First-principles data

compound	case	functional	remark	result
aqueous cleavage of the Ge-H bond of GeH(GeH3)2-H (a cluster model of germanium) by water (helped by H3PO4)	direct mechanism with no adduct intermediate, 3 additional explicit waters, etchant concentration 1 mol/L	PBE0-D3(BJ)/SMD//B3LYP-D4	this method missed its lab check	Gibbs energy of the transition state relative to the separated reactants (Ge-O forms, Ge-H breaks and 3 H transfers, 25 °C) 151.3 kJ/mol; Gibbs energy of the product complex relative to the separated reactants (25 °C) 25.4 kJ/mol
aqueous Si(SiH3)3–F + H3O⁺ acid hydrolysis reaction (Si–F cleavage, cluster model of Si following a halogen etch)	direct mechanism with no adduct intermediate, 3 additional explicit waters, etchant concentration 1 mol/L	ωB97M-V/C-PCM//B3LYP-D4	this method missed its lab check; no saddle was found, so a constrained structure stands in for it; a structure keeps a stray imaginary mode; probably too high, as the hydronium must stay beside the bond	Gibbs energy of the transition state relative to the separated reactants (Si-O forms, Si-F breaks and 2 H transfers, 25 °C) 106.8 kJ/mol
Ge–Ge bond oxidation by H2O2 in water (Ge(SiH3)2(OH)-GeH3 cluster model of SiGe)	one-step oxidation, [etchant] = 1 M, 3 extra explicit H2O	ωB97M-V/C-PCM//B3LYP-D4	this method missed its lab check; probably too high, as this functional overestimates saddles with a long O-O bond	Gibbs energy of the transition state relative to the separated reactants (2 Ge-O bonds form, Ge-Ge breaks, O-O breaks and 2 H transfers, 25 °C) 160.5 kJ/mol
aqueous Si–Si hydrolysis of the silicon model cluster Si(SiH3)2(OH)–SiH3	no further explicit waters, etchant at 1 mol/L, direct path with no adduct	ωB97M-V/C-PCM//B3LYP-D4	this method missed its lab check	Gibbs energy of the transition state relative to the separated reactants (Si-O forms, Si-Si breaks and H transfer, 25 °C) 149.4 kJ/mol; Gibbs energy of the product complex relative to the separated reactants (25 °C) -74.5 kJ/mol
Si-Cl scission by HF2⁻ (aq., Si(SiH3)3-Cl cluster for post-halogen-etch Si)	direct mechanism with no adduct intermediate, 3 additional explicit waters, etchant concentration 1 mol/L	PBE0-D3(BJ)/SMD//B3LYP-D4	this method missed its lab check; no saddle was found, so a constrained structure stands in for it	Gibbs energy of the transition state relative to the separated reactants (Si-F forms and Si-Cl breaks, 25 °C) 61.6 kJ/mol
aqueous cleavage of the Zn-O bond of Zn(OH)(H2O)2-OSn(OH)3 (a cluster model of an oxide of In, Ga, Zn or Sn, such as IGZO or ITO) by acid hydrolysis with H3O⁺	3 additional explicit water molecules, 1 M etchant, hydrolysis	ωB97M-V/SMD//B3LYP-D4	this method missed its lab check; includes the metal's uptake of water; the metal may hold too few waters; forms with a further bridge, which can be much lower, were left out	Gibbs energy of the transition state relative to the separated reactants (Zn-O breaks, 25 °C) -94.7 kJ/mol; Gibbs energy of the product complex relative to the separated reactants (25 °C) -101.6 kJ/mol
Ge–H bond oxidation in GeH(GeH3)2-H (germanium cluster model) by aqueous H2O2	one-step oxidation, [etchant] = 1 M, 3 extra explicit H2O	ωB97M-V/C-PCM//B3LYP-D4	this method missed its lab check; probably too high, as this functional overestimates saddles with a long O-O bond	Gibbs energy of the transition state relative to the separated reactants (Ge-O forms, H-O forms, Ge-H breaks, O-O breaks and 4 H transfers, 25 °C) 172.5 kJ/mol
NbO(OH)2-NHNbO(OH)2 + H3O⁺ acid hydrolysis reaction (aq, Nb–N cleavage, cluster model of oxidized Nb nitride surface)	3 additional explicit water molecules, 1 M etchant, hydrolysis	r²SCAN-D4/SMD//B3LYP-D4	this method missed its lab check; no saddle was found, so a constrained structure stands in for it; includes the metal's uptake of water; the metal may hold too few waters; forms with a further bridge, which can be much lower, were left out	Gibbs energy of the transition state relative to the separated reactants (Nb-N breaks, 25 °C) -29.0 kJ/mol
the aqueous cleavage of the Si-Br bond of SiH2(SiH3)-Br (a cluster model of silicon after a halogen's etch) by OH⁻	3 further explicit waters, etchant at 1 mol/L, direct path with no adduct	PBE0-D3(BJ)/SMD//B3LYP-D4	this method missed its lab check; no saddle was found, so a constrained structure stands in for it	Gibbs energy of the transition state relative to the separated reactants (Si-O forms, Si-Br breaks and H transfer, 25 °C) 32.1 kJ/mol
H3O⁺-assisted hydrolysis of MoO2(OH)–OMoO2OH (a cluster mimicking MoO3) at the Mo–O bond in water	3 additional explicit water molecules, 1 M etchant, hydrolysis	PBE0-D3(BJ)/SMD//B3LYP-D4	this method missed its lab check; in ωB97M-V/SMD it lies below a neighboring minimum, so is no barrier from that side; probably too high, as the hydronium must stay beside the bond; includes the metal's uptake of water; the metal may hold too few waters; forms with a further bridge, which can be much lower, were left out	Gibbs energy of the transition state relative to the separated reactants (Mo-O breaks, 25 °C) 48.6 kJ/mol
reaction in water in which ethaneperoxoic acid oxidizes the germanium cluster model Ge(GeH3)2(OH)-H at its Ge–H bond	one-step oxidation, [etchant] = 1 M, 3 extra explicit H2O	ωB97M-V/C-PCM//B3LYP-D4	this method missed its lab check; probably too high, as this functional overestimates saddles with a long O-O bond	Gibbs energy of the transition state relative to the separated reactants (Ge-O forms, H-O forms, Ge-H breaks and O-O breaks, 25 °C) 123.9 kJ/mol
oxidation by aqueous H2O2 of the Ge–H bond in SiGe modeled as a Ge(GeH3)2(SiH3)–H cluster	one-step oxidation, [etchant] = 1 M, 3 extra explicit H2O	ωB97M-V/SMD//B3LYP-D4	this method missed its lab check; probably too high, as this functional overestimates saddles with a long O-O bond	Gibbs energy of the transition state relative to the separated reactants (Ge-O forms, H-O forms, Ge-H breaks, O-O breaks and 4 H transfers, 25 °C) 156.5 kJ/mol